Simulation summary

We ran HSE06 on InNi₂Np₂ [P4/mbm] (remark: not the ground state) and found that its computed bandgap energy is 0.00 eV. When HfS3 [P21/m] (-3% uniaxial strain along [100]) is calculated with rev-vdW-DF2, the computed bandgap energy is 0.98 eV. Experiment gives unstrained HfS3 (ZrSe3 type, P21/m) an optical gap of 2.8 eV (optical absorption). We ran MS0 on Ga₄HgP₄Te [R3m] and found that its computed bandgap energy is 0.00 eV. When ClCsO₂ [Cmcm] is calculated with optB88-vdW, the computed bandgap energy is 2.61 eV. When CO2 [Pnma] (at 1 GPa) is calculated with HSE06+D3, the computed bandgap energy is 8.46 eV. We ran HSE06 on Ag₂CaGeS₂Se₂ [Fmm2] and found that its computed bandgap energy is 2.15 eV. When CGe₄Si₄Sn [I4̄m2] is calculated with r²SCAN, the computed bandgap energy is 0.00 eV. We ran HSE06@PBE on AlBaGeH [P3m1] (ε = +1.5% along [0001], all other strain components zero) and found that its computed bandgap energy is 1.17 eV. We ran r²SCAN on F₃Ni [R3̄] and found that its computed bandgap energy is 0.72 eV. When Mo10B4AsP [I422] (+2% uniaxial strain along [100], other dimensions held) is calculated with HSE06, the computed bandgap energy is 0.00 eV. We ran HSE06@PBE on In₆O₁₂W [R3̄] and found that its computed bandgap energy is 3.58 eV. We ran HSE06 on ordered ScAs₀.₁₂₅P₀.₃₇₅Sb₀.₅ [I4/mmm] and found that its computed bandgap energy is 0.00 eV. We ran evGW@r²SCAN on O₅Ta₂ [C2/m] (under uniaxial strain of +1.6% in the [001] direction) and found that its computed bandgap energy is 6.02 eV. When unstrained O5Ta2 (phase not stated) is measured, the band gap is 3.9 eV. We ran LDA on Fe₃In [P6₃/mmc] (magnetic ordering: UUD) and found that its computed bandgap energy is 0.00 eV. We ran PBEsol on Be₂Se₃Te₂Zn₃ [R3m] and found that its computed bandgap energy is 0.86 eV. When PtTa [Pm3̄m] is calculated with LDA, the computed bandgap energy is 0.00 eV. When PtTa (phase not stated) is measured, the band gap is 0 eV (a metal, no gap). We ran HSE12s on C16H10CdN4O2 [P-1] and found that its computed bandgap energy is 3.25 eV. We ran r²SCAN+D4 on Ag₅O₄PTe [P4/nmm] and found that its computed bandgap energy is 0.71 eV. We ran r²SCAN-L on ordered CaSb₁.₅As₀.₅P [P1] and found that its computed bandgap energy is 0.20 eV. We ran r²SCAN on Al₅CoPt₄ [P4/mmm] (same cell size and shape as Rh₄CoAl₅) and found that its computed bandgap energy is 0.00 eV. When Ge₃Hf₂Zr₂ [C2/m] is calculated with r²SCAN, the computed bandgap energy is 0.00 eV. We ran HSE06 on AgC₂N₃ [Pnma] (+2.4% biaxial strain in (100), no Poisson relaxation) and found that its computed bandgap energy is 4.87 eV. We ran PBE0 on C₂N₂Se₃ [Pnma] (same cell size and shape as C₂N₂S₃) and found that its computed bandgap energy is 3.48 eV. When Al3BiTe2 [I4/mmm] is calculated with HSE06, the computed bandgap energy is 0.00 eV. We ran rev-vdW-DF2 on As₂CV₂ [R3̄m] (+1.5% biaxial strain in (0001), no Poisson relaxation) and found that its computed bandgap energy is 0.00 eV. We ran DSH on AlAuBaF₆ [P312] (pressure: 1.5 GPa) and found that its computed bandgap energy is 6.42 eV. We ran rev-vdW-DF2 on S₆SnTaZr [Cm] and found that its computed bandgap energy is 0.00 eV. We ran LDA on FeMn₃Ni₃ [R3m] (under uniaxial strain of -0.8% in the [0001] direction) and found that its computed bandgap energy is 0.00 eV. When Hf₂Ni₂P₄Pd₂Ti [Pm] (pressure: 8 GPa) is calculated with PBEsol, the computed bandgap energy is 0.00 eV. When Ba2SrCu3As3 [R32] (+1% uniaxial strain along [11-20]) is calculated with r²SCAN, the computed bandgap energy is 0.00 eV. We ran AM05 on Al₅Cu₄Ru [P4/mmm] and found that its computed bandgap energy is 0.00 eV. When Mg₂Pb₃S₃Se₂ [Imm2] (pressure: 4 GPa) is calculated with HSE06, the computed bandgap energy is 0.87 eV.